Relaxed structures from a DFT study of interstitial H near the interface of pseudomorphic Al0.25Ga0.75As on GaAs(001)

They can include metastable forms and reference structures, such as a clean host or a free molecule. Learned potentials proposed many of the starting structures, and made any amorphous part.

A periodic cell (Al12As96Ga84H, net moment 1 μB), relaxed in r2SCAN:
193
Lattice="11.3359 0 0 0 11.3359 0 0 0 34.0223" pbc="T T T"
As 1.408 1.415 0.702
As 7.086 1.418 0.703
As 9.917 4.25 0.703
As 4.252 4.267 0.713
As 1.411 7.086 0.702
As 7.069 7.084 0.713
As 4.25 9.924 0.701
As 9.921 9.928 0.702
Ga 2.829 0.002 2.119
Ga 8.502 0.004 2.122
Ga 5.668 2.837 2.12
Ga 11.332 2.833 2.122
Ga 2.83 5.678 2.126
Ga 8.499 5.668 2.12
Ga 5.658 8.505 2.126
Ga 11.334 8.506 2.119
As 4.25 1.418 3.533
As 9.918 1.418 3.539
As 1.414 4.253 3.534
As 7.083 4.253 3.537
As 4.246 7.09 3.543
As 9.918 7.086 3.533
As 1.414 9.921 3.537
As 7.083 9.922 3.534
Ga 5.666 0.002 4.949
Ga 2.833 2.836 4.947
Ga 11.334 5.67 4.949
Ga 8.5 8.503 4.947
Ga -0.001 0.001 4.951
Ga 8.5 2.835 4.951
Ga 5.666 5.67 4.951
Ga 2.83 8.506 4.954
As 1.417 1.418 6.364
As 7.084 1.417 6.365
As 4.25 4.251 6.364
As 9.918 4.252 6.365
As 1.414 7.085 6.366
As 7.085 7.086 6.364
As 4.25 9.921 6.366
As 9.918 9.918 6.364
Ga 2.834 0.001 7.779
Ga 8.502 0 7.778
Ga 0 2.834 7.778
Ga 5.667 2.834 7.779
Ga 2.833 5.668 7.778
Ga 8.502 5.668 7.779
Ga 5.668 8.502 7.778
Ga 11.334 8.502 7.779
As 4.252 1.417 9.194
As 9.92 1.416 9.192
As 1.418 4.25 9.193
As 7.086 4.25 9.193
As 4.252 7.084 9.193
As 9.919 7.084 9.194
As 1.418 9.918 9.193
As 7.086 9.918 9.193
Ga 0.001 -0.001 10.607
Ga 2.835 2.833 10.607
Ga 8.503 2.833 10.607
Ga 0.001 5.666 10.607
Ga 5.669 5.667 10.607
Ga 2.835 8.501 10.607
Ga 8.503 8.501 10.607
Ga 5.669 11.335 10.607
As 1.419 1.415 12.021
As 7.087 1.414 12.022
As 4.253 4.249 12.021
As 9.921 4.249 12.022
As 1.419 7.082 12.022
As 7.087 7.083 12.021
As 4.254 9.917 12.022
As 9.921 9.917 12.021
Ga 0.003 2.831 13.436
Ga 5.67 2.831 13.436
Ga 2.836 5.664 13.435
Ga 8.504 5.666 13.436
Ga 0.002 8.499 13.435
Ga 5.671 8.499 13.435
Ga 2.837 11.334 13.435
Ga 8.504 11.333 13.436
As 7.089 4.247 14.849
As 4.255 7.081 14.848
As 1.421 9.915 14.848
As 4.254 1.414 14.851
As 9.922 1.414 14.85
As 1.421 4.246 14.851
As 9.922 7.082 14.851
As 7.089 9.915 14.851
Ga 2.838 2.829 16.268
Ga 8.505 2.83 16.265
Ga 0.003 5.664 16.263
Ga 5.672 5.664 16.262
Ga 2.838 8.498 16.261
Ga 8.506 8.498 16.268
Ga 0.004 11.331 16.262
Ga 5.672 11.332 16.263
As 1.419 1.408 17.68
As 7.089 1.411 17.678
As 4.258 4.248 17.68
As 9.924 4.247 17.678
As 1.422 7.08 17.675
As 7.088 7.077 17.68
As 4.255 9.913 17.675
As 9.928 9.916 17.68
Ga 0.002 2.826 19.093
Ga 5.674 2.829 19.094
Ga 2.838 5.665 19.09
Ga 8.507 5.662 19.094
Ga 0.01 8.497 19.092
Ga 5.671 8.497 19.09
Ga 2.838 11.325 19.092
Ga 8.51 11.333 19.093
As 4.257 1.406 20.506
As 9.922 1.414 20.517
As 1.423 4.244 20.503
As 7.095 4.241 20.515
As 4.255 7.081 20.512
As 9.93 7.079 20.506
As 1.424 9.912 20.518
As 7.092 9.912 20.503
Ga 2.835 2.82 21.915
Ga 8.507 2.828 21.943
Al 0.003 5.653 21.919
Al 5.674 5.661 21.919
Ga 2.841 8.495 21.936
Ga 8.516 8.501 21.915
Al 0.005 11.331 21.929
Al 5.683 11.332 21.919
As 1.415 1.421 23.341
As 4.265 4.224 23.325
As 1.414 7.068 23.338
As 7.111 7.071 23.325
As 4.268 9.921 23.338
As 9.914 9.921 23.341
As 7.09 1.404 23.355
As 9.932 4.246 23.355
Ga 2.857 0.02 24.744
Ga 2.809 5.605 24.718
Ga 5.731 8.526 24.719
Ga 11.316 8.479 24.744
Ga 8.516 0.004 24.784
Ga 5.674 2.823 24.772
Ga 11.332 2.82 24.784
Ga 8.513 5.662 24.772
As 4.404 6.931 26.036
As 1.384 9.951 26.093
As 4.245 1.425 26.197
As 9.925 1.41 26.222
As 1.414 4.245 26.199
As 7.106 4.23 26.19
As 9.911 7.091 26.197
As 7.09 9.921 26.199
H 3.526 7.808 26.898
Al 5.668 0.012 27.605
Ga 2.827 2.835 27.633
Ga 8.51 2.826 27.628
Al 5.72 5.616 27.645
Al 11.324 5.668 27.605
Ga 8.5 8.509 27.633
Al 0.029 11.307 27.622
Ga 2.203 9.132 28.221
As 1.418 1.415 29.048
As 7.076 1.417 29.042
As 4.253 4.25 29.047
As 9.918 4.26 29.041
As 7.086 7.082 29.047
As 9.921 9.918 29.048
As 1.37 7.032 29.092
As 4.303 9.965 29.092
Ga 2.855 0.037 30.499
Ga 0.003 2.842 30.459
Ga 5.669 2.834 30.473
Ga 2.844 5.658 30.485
Ga 8.502 5.667 30.473
Ga 5.678 8.491 30.485
Ga 11.299 8.481 30.499
Ga 8.493 11.332 30.459
As 9.917 1.418 31.875
As 4.254 1.452 31.925
As 1.412 4.252 31.898
As 7.084 4.251 31.888
As 4.247 7.089 31.896
As 9.884 7.082 31.925
As 1.415 9.921 31.879
As 7.083 9.924 31.898
Al -0.001 0.001 33.294
Al 5.667 0.008 33.31
Ga 8.505 2.831 33.304
Ga 2.827 2.853 33.333
Al 5.667 5.669 33.305
Al 11.328 5.669 33.31
Ga 2.823 8.513 33.31
Ga 8.483 8.508 33.333

A periodic cell (Al12As96Ga84H, charge +1), relaxed in r2SCAN:
193
Lattice="11.3359 0 0 0 11.3359 0 0 0 34.0223" pbc="T T T"
As 1.418 1.423 0.71
As 7.089 1.423 0.713
As 4.26 4.267 0.715
As 9.927 4.261 0.71
As 1.422 7.091 0.715
As 7.088 7.09 0.71
As 4.259 9.93 0.711
As 9.928 9.932 0.713
Ga 2.837 0.007 2.132
Ga 8.506 0.007 2.135
Ga 0.003 2.84 2.133
Ga 5.672 2.841 2.134
Ga 2.84 5.677 2.138
Ga 8.506 5.674 2.132
Ga 0.004 8.509 2.134
Ga 5.672 8.508 2.133
As 4.255 1.422 3.542
As 9.923 1.423 3.544
As 1.42 4.258 3.542
As 7.088 4.258 3.543
As 4.257 7.093 3.546
As 9.923 7.09 3.542
As 1.42 9.926 3.543
As 7.088 9.926 3.543
Ga 0.002 0.005 4.96
Ga 5.67 0.005 4.96
Ga 2.836 2.838 4.958
Ga 8.504 2.839 4.959
Ga 0.002 5.672 4.96
Ga 5.671 5.673 4.961
Ga 2.836 8.508 4.96
Ga 8.504 8.506 4.959
As 1.419 1.421 6.371
As 7.086 1.421 6.371
As 4.252 4.255 6.371
As 9.92 4.255 6.371
As 1.418 7.089 6.371
As 7.087 7.089 6.372
As 4.253 9.924 6.372
As 9.92 9.923 6.371
Ga 2.834 0.003 7.786
Ga 8.502 0.002 7.785
Ga 0 2.836 7.786
Ga 5.668 2.836 7.786
Ga 2.834 5.67 7.785
Ga 8.502 5.67 7.786
Ga 0 8.504 7.786
Ga 5.668 8.505 7.786
As 4.25 1.419 9.199
As 9.918 1.419 9.2
As 1.416 4.253 9.199
As 7.084 4.253 9.2
As 4.25 7.087 9.199
As 9.918 7.087 9.199
As 1.416 9.921 9.2
As 7.084 9.921 9.2
Ga 5.666 0 10.612
Ga 11.334 0 10.612
Ga 2.831 2.834 10.612
Ga 8.499 2.834 10.612
Ga 5.665 5.668 10.612
Ga 11.333 5.668 10.611
Ga 2.832 8.502 10.612
Ga 8.5 8.502 10.612
As 1.414 1.416 12.028
As 7.082 1.417 12.028
As 4.248 4.25 12.027
As 9.916 4.251 12.028
As 1.413 7.084 12.027
As 7.082 7.085 12.028
As 4.248 9.919 12.028
As 9.916 9.918 12.028
Ga 5.663 2.832 13.438
Ga 11.331 2.832 13.438
Ga 2.828 5.664 13.437
Ga 8.497 5.666 13.439
Ga 5.664 8.501 13.438
Ga 11.332 8.499 13.438
Ga 2.83 11.333 13.439
Ga 8.497 11.334 13.438
As 4.246 1.415 14.856
As 9.913 1.415 14.855
As 1.412 4.247 14.857
As 7.08 4.248 14.856
As 4.244 7.082 14.852
As 9.914 7.083 14.856
As 1.413 9.915 14.856
As 7.082 9.917 14.857
Ga 2.827 2.828 16.268
Ga 8.495 2.829 16.266
Ga 5.658 5.664 16.26
Ga 11.327 5.662 16.264
Ga 2.828 8.495 16.264
Ga 8.498 8.499 16.268
Ga 5.663 11.334 16.264
Ga 11.328 11.331 16.262
As 1.407 1.408 17.685
As 7.078 1.411 17.688
As 4.246 4.247 17.683
As 9.911 4.246 17.685
As 1.407 7.078 17.683
As 7.073 7.079 17.679
As 4.248 9.912 17.679
As 9.915 9.918 17.687
Ga 5.662 2.832 19.093
Ga 11.322 2.822 19.093
Ga 2.822 5.658 19.088
Ga 8.482 5.659 19.086
Ga 5.668 8.504 19.091
Ga 11.33 8.497 19.092
Ga 2.823 11.319 19.084
Ga 8.496 11.332 19.099
As 4.248 1.395 20.502
As 9.91 1.411 20.528
As 1.406 4.239 20.516
As 7.076 4.245 20.526
As 4.244 7.08 20.506
As 9.892 7.086 20.503
As 1.411 9.909 20.524
As 7.082 9.914 20.526
Ga 2.814 2.785 21.899
Ga 8.491 2.827 21.941
Al 5.662 5.683 21.916
Al 11.29 5.652 21.893
Ga 2.85 8.498 21.919
Ga 8.499 8.501 21.94
Al 5.665 11.334 21.93
Al 11.328 11.325 21.932
As 4.274 4.196 23.312
As 1.358 7.102 23.31
As 1.405 1.4 23.361
As 7.075 1.41 23.365
As 9.909 4.249 23.36
As 7.081 7.074 23.36
As 4.244 9.925 23.358
As 9.92 9.916 23.366
Ga 2.528 5.356 24.483
Ga 5.743 8.58 24.74
Ga 8.511 0.01 24.781
Ga 5.668 2.81 24.807
Ga 11.295 2.796 24.772
Ga 8.498 5.664 24.787
Ga 11.313 8.5 24.808
Ga 2.828 11.334 24.787
H 3.538 6.432 25.587
As 4.247 1.404 26.213
As 9.908 1.411 26.224
As 1.369 4.196 26.239
As 7.085 4.247 26.208
As 9.903 7.084 26.214
As 1.415 9.918 26.21
As 7.115 9.947 26.228
As 4.47 7.32 26.433
Al 0.004 0.005 27.635
Al 5.679 0.016 27.642
Ga 8.506 2.841 27.649
Al 11.324 5.69 27.633
Ga 2.856 2.815 27.651
Al 5.748 5.635 27.712
Ga 8.517 8.514 27.654
Ga 2.802 8.596 27.736
As 1.416 1.419 29.058
As 7.089 1.425 29.061
As 4.252 4.258 29.061
As 9.931 4.264 29.055
As 1.416 7.083 29.061
As 7.117 7.102 29.093
As 9.933 9.933 29.061
As 4.275 9.972 29.102
Ga 2.836 0.034 30.514
Ga 8.51 0.01 30.486
Ga 0.005 2.843 30.483
Ga 5.676 2.84 30.49
Ga 2.84 5.676 30.493
Ga 8.53 5.675 30.506
Ga 0.004 8.512 30.49
Ga 5.677 8.514 30.507
As 4.259 1.441 31.916
As 9.925 1.428 31.897
As 1.422 4.257 31.899
As 7.094 4.259 31.899
As 4.254 7.093 31.903
As 9.935 7.098 31.913
As 1.424 9.927 31.901
As 7.098 9.932 31.907
Al 0.004 0.009 33.317
Al 5.675 0.01 33.322
Ga 8.508 2.841 33.327
Ga 2.838 2.851 33.337
Al 0.012 5.675 33.324
Al 5.675 5.675 33.318
Ga 2.838 8.511 33.33
Ga 8.51 8.512 33.333

A periodic cell (Al12As96Ga84H, charge +1), relaxed in r2SCAN:
193
Lattice="11.3359 0 0 0 11.3359 0 0 0 34.0223" pbc="T T T"
As 1.406 1.403 0.716
As 7.075 1.409 0.71
As 4.248 4.247 0.71
As 9.913 4.246 0.713
As 1.407 7.076 0.711
As 7.074 7.074 0.714
As 4.244 9.915 0.715
As 9.914 9.915 0.711
Ga 5.663 2.829 2.133
Ga 11.33 2.828 2.134
Ga 2.829 5.662 2.132
Ga 8.496 5.662 2.135
Ga 5.662 8.496 2.134
Ga 11.33 8.497 2.133
Ga 2.826 11.328 2.138
Ga 8.496 11.331 2.132
As 4.246 1.412 3.543
As 9.914 1.411 3.543
As 1.411 4.247 3.543
As 7.079 4.247 3.545
As 4.246 7.079 3.543
As 9.914 7.08 3.543
As 1.409 9.913 3.546
As 7.079 9.915 3.543
Ga 2.83 2.831 4.959
Ga 8.498 2.831 4.96
Ga 5.664 5.665 4.961
Ga 11.333 5.665 4.96
Ga 2.83 8.498 4.96
Ga 8.498 8.499 4.959
Ga 5.664 11.333 4.96
Ga 11.331 11.333 4.961
As 1.414 1.415 6.371
As 7.082 1.414 6.372
As 4.248 4.248 6.372
As 9.916 4.248 6.371
As 1.414 7.082 6.372
As 7.082 7.083 6.371
As 4.248 9.916 6.371
As 9.915 9.916 6.372
Ga 2.833 -0.001 7.786
Ga 8.5 -0.001 7.786
Ga 5.667 2.833 7.786
Ga 11.335 2.833 7.786
Ga 2.833 5.667 7.786
Ga 8.5 5.667 7.786
Ga 5.666 8.501 7.786
Ga 11.334 8.501 7.786
As 4.25 1.417 9.2
As 9.918 1.417 9.2
As 1.416 4.251 9.2
As 7.084 4.251 9.2
As 4.25 7.085 9.2
As 9.918 7.085 9.2
As 1.416 9.919 9.2
As 7.084 9.919 9.2
Ga 0.001 0.001 10.612
Ga 5.669 0.002 10.612
Ga 2.835 2.836 10.612
Ga 8.503 2.836 10.612
Ga 0.001 5.669 10.612
Ga 5.669 5.67 10.612
Ga 2.834 8.504 10.612
Ga 8.502 8.504 10.612
As 1.418 1.419 12.027
As 7.086 1.419 12.028
As 4.252 4.253 12.028
As 9.92 4.253 12.028
As 1.418 7.087 12.028
As 7.086 7.087 12.028
As 4.253 9.922 12.027
As 9.92 9.921 12.028
Ga 2.839 0.006 13.437
Ga 8.505 0.004 13.439
Ga 0.003 2.838 13.438
Ga 5.671 2.838 13.438
Ga 2.837 5.672 13.439
Ga 8.505 5.672 13.438
Ga 0.002 8.505 13.439
Ga 5.67 8.506 13.438
As 4.255 1.423 14.858
As 9.922 1.422 14.856
As 1.421 4.255 14.857
As 7.089 4.255 14.856
As 4.254 7.091 14.856
As 9.921 7.089 14.857
As 1.422 9.924 14.852
As 7.089 9.923 14.857
Ga 0.008 0.005 16.26
Ga 5.675 0.007 16.264
Ga 2.84 2.842 16.268
Ga 8.508 2.841 16.267
Ga 0.003 5.672 16.264
Ga 5.674 5.675 16.262
Ga 2.838 8.511 16.264
Ga 8.504 8.507 16.268
As 1.421 1.422 17.684
As 7.091 1.423 17.686
As 4.26 4.262 17.685
As 9.924 4.258 17.688
As 1.419 7.093 17.68
As 7.088 7.087 17.687
As 4.259 9.928 17.684
As 9.929 9.926 17.679
Ga 2.845 0.012 19.088
Ga 8.52 0.01 19.086
Ga 0.005 2.838 19.093
Ga 5.68 2.848 19.093
Ga 2.843 5.687 19.084
Ga 8.506 5.673 19.099
Ga 5.672 8.509 19.092
Ga 11.334 8.502 19.091
As 4.26 1.43 20.516
As 9.926 1.425 20.527
As 1.419 4.275 20.502
As 7.093 4.258 20.528
As 4.255 7.097 20.524
As 9.921 7.091 20.526
As 1.422 9.925 20.506
As 7.11 9.92 20.503
Al 5.713 0.018 21.893
Ga 8.511 2.842 21.942
Ga 2.853 2.884 21.9
Al 0.001 5.671 21.93
Al 5.674 5.681 21.932
Ga 2.816 8.507 21.919
Ga 8.503 8.505 21.94
Al 0.005 11.323 21.916
As 1.393 1.474 23.312
As 4.309 9.904 23.31
As 7.093 1.421 23.361
As 4.262 4.27 23.361
As 9.927 4.26 23.366
As 1.422 7.08 23.358
As 7.082 7.089 23.366
As 9.921 9.932 23.36
Ga 3.138 0.313 24.483
Ga 11.259 8.425 24.74
Ga 8.504 0.006 24.787
Ga 5.707 2.874 24.772
Ga 11.334 2.859 24.808
Ga 2.838 5.672 24.787
Ga 8.491 5.66 24.782
Ga 5.689 8.505 24.809
H 2.128 10.573 25.587
As 9.916 1.423 26.209
As 4.297 1.473 26.239
As 1.419 4.266 26.214
As 7.095 4.259 26.224
As 4.251 7.087 26.21
As 9.888 7.059 26.229
As 7.099 9.921 26.214
As 1.196 9.686 26.433
Ga 8.496 2.828 27.649
Al 5.662 5.665 27.635
Al 11.323 5.654 27.642
Al 5.678 11.315 27.633
Al 11.254 0.034 27.712
Ga 2.811 2.855 27.651
Ga 2.864 8.41 27.736
Ga 8.485 8.492 27.655
As 1.414 1.412 29.061
As 7.071 1.405 29.055
As 9.913 4.245 29.061
As 4.25 4.25 29.058
As 1.391 7.034 29.103
As 7.069 7.072 29.061
As 4.25 9.922 29.061
As 9.885 9.903 29.093
Ga 5.661 2.826 30.484
Ga 11.326 2.829 30.49
Ga 2.83 5.635 30.514
Ga 8.492 5.66 30.486
Ga 5.662 8.493 30.49
Ga 11.325 8.491 30.507
Ga 2.826 11.329 30.493
Ga 8.472 11.331 30.507
As 4.244 1.412 31.899
As 9.908 1.41 31.899
As 1.407 4.228 31.916
As 7.077 4.242 31.898
As 4.242 7.078 31.901
As 9.904 7.074 31.907
As 1.412 9.912 31.903
As 7.067 9.907 31.913
Ga 2.828 2.818 33.337
Ga 8.494 2.829 33.327
Al 5.662 5.661 33.317
Al 11.327 5.659 33.323
Ga 2.828 8.494 33.33
Ga 8.492 8.493 33.333
Al 5.655 11.33 33.324
Al 11.327 11.33 33.318

A periodic cell (Al12As96Ga84H, charge -1), relaxed in r2SCAN:
193
Lattice="11.3359 0 0 0 11.3359 0 0 0 34.0223" pbc="T T T"
As 1.417 1.411 0.709
As 7.085 1.412 0.711
As 4.257 4.25 0.71
As 9.922 4.251 0.71
As 1.415 7.081 0.714
As 7.086 7.078 0.709
As 4.254 9.918 0.71
As 9.926 9.916 0.713
Ga 0.002 2.831 2.124
Ga 5.669 2.831 2.127
Ga 2.837 5.666 2.125
Ga 8.504 5.665 2.126
Ga 0.002 8.498 2.13
Ga 5.671 8.498 2.123
Ga 2.836 11.333 2.126
Ga 8.505 11.333 2.125
As 4.252 1.415 3.543
As 9.921 1.415 3.542
As 1.418 4.25 3.541
As 7.085 4.25 3.543
As 4.253 7.083 3.542
As 9.919 7.082 3.545
As 1.418 9.918 3.544
As 7.086 9.918 3.541
Ga 0.001 0 4.958
Ga 2.835 2.833 4.956
Ga 8.503 2.833 4.956
Ga 0.002 5.666 4.957
Ga 5.669 5.667 4.957
Ga 2.836 8.501 4.957
Ga 8.502 8.501 4.957
Ga 5.669 11.335 4.957
As 1.417 1.418 6.372
As 7.085 1.417 6.372
As 4.251 4.251 6.372
As 9.919 4.251 6.372
As 1.417 7.085 6.372
As 7.085 7.085 6.372
As 4.251 9.919 6.372
As 9.919 9.92 6.372
Ga 2.834 0.001 7.788
Ga 8.502 0.002 7.789
Ga 0 2.835 7.788
Ga 5.668 2.835 7.789
Ga 2.834 5.669 7.789
Ga 8.502 5.669 7.788
Ga 0 8.503 7.788
Ga 5.668 8.503 7.788
As 4.25 1.419 9.202
As 9.918 1.42 9.202
As 1.416 4.253 9.202
As 7.085 4.253 9.202
As 4.251 7.087 9.201
As 9.917 7.087 9.201
As 1.416 9.921 9.202
As 7.083 9.922 9.201
Ga -0.001 0.004 10.62
Ga 5.666 0.003 10.621
Ga 2.833 2.837 10.62
Ga 8.502 2.837 10.621
Ga 5.668 5.671 10.62
Ga 11.334 5.671 10.62
Ga 2.834 8.505 10.62
Ga 8.5 8.505 10.619
As 1.415 1.421 12.032
As 7.083 1.421 12.031
As 4.249 4.255 12.03
As 9.917 4.256 12.033
As 1.416 7.088 12.029
As 7.083 7.09 12.032
As 4.249 9.923 12.033
As 9.915 9.924 12.029
Ga 11.333 8.507 13.445
Ga 2.831 0.004 13.454
Ga 8.5 0.005 13.452
Ga -0.001 2.84 13.454
Ga 5.667 2.84 13.45
Ga 2.831 5.671 13.451
Ga 8.5 5.675 13.453
Ga 5.666 8.507 13.454
As 4.249 1.425 14.86
As 9.914 1.425 14.861
As 1.419 4.254 14.865
As 7.08 4.259 14.861
As 4.244 7.091 14.86
As 9.922 7.092 14.859
As 1.408 9.925 14.859
As 7.084 9.925 14.863
Ga 5.664 0.009 16.282
Ga 11.331 0.01 16.283
Ga 2.836 2.837 16.293
Ga 8.499 2.845 16.283
Ga 0.001 5.675 16.283
Ga 5.658 5.674 16.283
Ga 2.821 8.505 16.28
Ga 8.507 8.508 16.281
As 1.413 1.42 17.695
As 7.078 1.431 17.69
As 4.246 4.26 17.704
As 9.922 4.258 17.687
As 1.417 7.085 17.698
As 7.086 7.087 17.677
As 4.235 9.93 17.678
As 9.917 9.932 17.692
Ga 2.825 0.001 19.121
Ga 8.493 0.014 19.109
Ga 5.67 2.849 19.125
Ga 0.01 2.853 19.116
Ga 2.816 5.659 19.14
Ga 8.512 5.684 19.105
Ga 5.657 8.507 19.075
Ga 11.327 8.501 19.109
As 4.232 1.439 20.53
As 9.925 1.428 20.511
As 7.106 4.257 20.535
As 4.278 7.086 20.502
As 9.901 7.109 20.522
As 1.423 9.905 20.536
As 7.036 9.944 20.486
As 1.366 4.284 20.562
Al 5.66 0.023 21.935
Ga 2.812 2.862 21.947
Ga 2.878 8.489 21.942
Ga 8.473 8.562 21.928
Al 11.324 11.334 21.935
Ga 8.52 2.825 21.965
Al 5.682 5.678 21.952
Al 11.307 5.766 22.047
As 9.892 9.981 23.349
As 1.416 1.406 23.362
As 7.081 1.414 23.37
As 4.288 4.23 23.367
As 9.925 4.229 23.393
As 1.568 7.065 23.381
As 7.099 7.086 23.373
As 4.276 9.928 23.364
Ga 10.525 7.647 23.912
Ga 2.87 0.021 24.757
Ga 8.502 0.011 24.782
Ga 0.005 2.814 24.793
Ga 5.67 2.811 24.787
Ga 2.906 5.647 24.79
Ga 8.502 5.647 24.832
Ga 5.68 8.495 24.786
H 0.68 9.11 25.511
As 4.256 1.414 26.221
As 9.916 1.414 26.228
As 7.06 4.217 26.23
As 1.433 4.25 26.202
As 4.282 7.079 26.237
As 7.096 9.916 26.214
As 9.911 7.076 26.267
As 1.543 10.023 26.344
Ga 2.832 2.837 27.631
Ga 8.498 2.83 27.643
Al -0.001 5.657 27.618
Al 5.68 5.653 27.646
Ga 8.498 8.486 27.641
Al 5.679 11.327 27.625
Al 11.311 0.029 27.675
Ga 2.888 8.47 27.685
As 1.423 1.423 29.073
As 7.085 1.403 29.061
As 4.252 4.247 29.063
As 9.934 4.243 29.059
As 1.416 7.066 29.057
As 7.082 7.076 29.073
As 4.282 9.92 29.081
As 9.915 9.912 29.065
Ga 5.671 2.828 30.471
Ga 11.333 2.829 30.485
Ga 2.835 5.66 30.478
Ga 8.516 5.664 30.468
Ga 0.006 8.495 30.47
Ga 5.677 8.487 30.494
Ga 2.843 11.333 30.478
Ga 8.503 11.329 30.48
As 4.256 1.415 31.903
As 9.919 1.409 31.907
As 1.418 4.246 31.905
As 7.092 4.247 31.894
As 4.248 7.077 31.909
As 9.926 7.081 31.9
As 1.421 9.913 31.897
As 7.092 9.912 31.909
Ga 2.837 2.831 33.316
Ga 8.502 2.831 33.314
Al 0.004 5.665 33.312
Al 5.673 5.661 33.307
Ga 2.833 8.498 33.317
Ga 8.51 8.496 33.317
Al 0.003 11.329 33.309
Al 5.672 11.331 33.312

A periodic cell (Al12As96Ga84H, charge +1), relaxed in HSE06:
193
Lattice="11.3359 0 0 0 11.3359 0 0 0 34.0223" pbc="T T T"
As 1.408 1.419 0.707
As 7.076 1.419 0.709
As 4.25 4.26 0.707
As 9.917 4.261 0.707
As 1.406 7.089 0.712
As 7.076 7.087 0.707
As 4.249 9.929 0.707
As 9.917 9.93 0.707
Ga 2.829 0.005 2.128
Ga 8.497 0.006 2.129
Ga 5.663 2.84 2.129
Ga 11.331 2.84 2.128
Ga 2.83 5.673 2.129
Ga 8.497 5.674 2.128
Ga 5.663 8.508 2.128
Ga 11.329 8.509 2.131
As 4.248 1.421 3.54
As 9.916 1.421 3.539
As 1.414 4.255 3.54
As 7.082 4.255 3.54
As 4.248 7.089 3.54
As 9.915 7.089 3.541
As 1.413 9.924 3.541
As 7.081 9.923 3.539
Ga 5.665 0.004 4.956
Ga 11.333 0.004 4.956
Ga 2.831 2.837 4.956
Ga 8.499 2.838 4.956
Ga 5.665 5.672 4.956
Ga 11.333 5.672 4.956
Ga 2.831 8.506 4.956
Ga 8.499 8.506 4.956
As 1.416 1.419 6.369
As 7.084 1.419 6.369
As 4.25 4.253 6.369
As 9.918 4.253 6.369
As 1.416 7.087 6.37
As 7.084 7.087 6.369
As 4.25 9.921 6.369
As 9.918 9.921 6.369
Ga 2.833 0.002 7.784
Ga 8.501 0.002 7.784
Ga -0.001 2.835 7.783
Ga 5.667 2.836 7.784
Ga 2.834 5.669 7.783
Ga 8.501 5.67 7.784
Ga -0.001 8.504 7.784
Ga 5.668 8.503 7.783
As 4.252 1.417 9.199
As 9.92 1.417 9.199
As 1.418 4.25 9.198
As 7.086 4.251 9.199
As 4.253 7.085 9.198
As 9.92 7.085 9.199
As 1.418 9.919 9.199
As 7.086 9.918 9.199
Ga 0.002 -0.001 10.611
Ga 5.67 -0.001 10.611
Ga 2.835 2.833 10.612
Ga 8.504 2.833 10.611
Ga 0.002 5.666 10.61
Ga 5.67 5.668 10.611
Ga 2.837 8.501 10.61
Ga 8.503 8.501 10.612
As 1.42 1.415 12.03
As 7.088 1.415 12.028
As 4.254 4.249 12.029
As 9.922 4.248 12.029
As 1.422 7.081 12.026
As 7.088 7.083 12.03
As 4.255 9.917 12.029
As 9.922 9.917 12.029
Ga 0.003 2.831 13.44
Ga 5.672 2.831 13.438
Ga 2.837 5.665 13.439
Ga 8.506 5.665 13.439
Ga 0.006 8.497 13.435
Ga 5.672 8.5 13.44
Ga 2.838 11.333 13.439
Ga 8.505 11.334 13.439
As 4.257 1.413 14.858
As 9.922 1.413 14.86
As 1.423 4.247 14.859
As 7.091 4.245 14.858
As 4.255 7.081 14.859
As 9.928 7.08 14.856
As 1.423 9.911 14.856
As 7.091 9.916 14.86
Ga 2.841 2.829 16.267
Ga 8.506 2.829 16.272
Ga 0.004 5.662 16.267
Ga 5.674 5.662 16.264
Ga 2.841 8.499 16.269
Ga 8.515 8.499 16.263
Ga 0.004 11.325 16.261
Ga 5.674 11.334 16.269
As 1.424 1.401 17.679
As 7.09 1.41 17.695
As 4.261 4.244 17.687
As 9.927 4.245 17.692
As 1.42 7.08 17.689
As 7.101 7.076 17.677
As 4.26 9.915 17.691
As 9.925 9.916 17.693
Ga 0.003 2.806 19.084
Ga 5.674 2.828 19.104
Ga 2.841 5.662 19.087
Ga 8.504 5.66 19.098
Ga 0.005 8.497 19.097
Ga 5.698 8.501 19.079
Ga 2.842 11.334 19.098
Ga 8.509 11.331 19.106
As 4.258 1.409 20.529
As 9.925 1.409 20.536
As 1.434 4.216 20.498
As 7.094 4.244 20.529
As 4.29 7.072 20.494
As 9.916 7.088 20.528
As 1.416 9.92 20.527
As 7.091 9.914 20.533
Al 0.022 0.014 21.946
Ga 2.844 2.821 21.945
Ga 8.505 2.83 21.948
Al 11.293 5.586 21.864
Al 5.679 5.658 21.935
Ga 2.922 8.547 21.87
Al 5.673 11.334 21.941
Ga 8.481 8.478 21.952
As 1.636 6.866 23.146
As 1.409 1.43 23.373
As 7.072 1.422 23.364
As 4.287 4.223 23.361
As 9.916 4.253 23.379
As 7.061 7.083 23.374
As 4.259 9.931 23.379
As 9.871 9.971 23.351
H 0.756 7.746 24.031
Ga 2.835 0.03 24.776
Ga 8.462 0.041 24.81
Ga 5.678 2.823 24.805
Ga 11.329 2.838 24.803
Ga 2.911 5.593 24.835
Ga 8.472 5.664 24.777
Ga 5.665 8.509 24.803
Ga 11.008 8.827 25.134
As 4.242 1.424 26.224
As 9.91 1.43 26.227
As 1.406 4.255 26.224
As 7.079 4.257 26.225
As 4.247 7.098 26.225
As 7.072 9.928 26.226
As 9.849 7.059 26.277
As 1.447 9.982 26.278
Al 5.656 0.009 27.643
Al 5.66 5.674 27.642
Al 11.322 0.05 27.683
Ga 2.828 2.843 27.656
Ga 8.494 2.845 27.657
Al 0.011 5.674 27.66
Ga 2.83 8.488 27.681
Ga 8.448 8.521 27.7
As 1.412 1.441 29.082
As 7.071 1.421 29.057
As 4.25 4.263 29.059
As 9.916 4.266 29.06
As 1.402 7.088 29.078
As 7.051 7.08 29.084
As 4.247 9.933 29.062
As 9.913 9.936 29.066
Ga 2.827 0.008 30.493
Ga 8.489 0.014 30.49
Ga 5.662 2.841 30.485
Ga 11.326 2.854 30.5
Ga 2.832 5.67 30.493
Ga 8.496 5.675 30.492
Ga 5.649 8.514 30.502
Ga 11.323 8.516 30.497
As 4.246 1.426 31.9
As 9.91 1.427 31.902
As 1.412 4.263 31.908
As 7.078 4.256 31.9
As 4.239 7.091 31.908
As 9.91 7.094 31.903
As 1.41 9.928 31.903
As 7.077 9.928 31.902
Al 5.662 0.009 33.317
Al 11.328 0.01 33.316
Ga 2.829 2.84 33.327
Ga 8.494 2.841 33.327
Al 5.663 5.674 33.316
Al 11.329 5.679 33.319
Ga 2.824 8.509 33.331
Ga 8.493 8.511 33.327
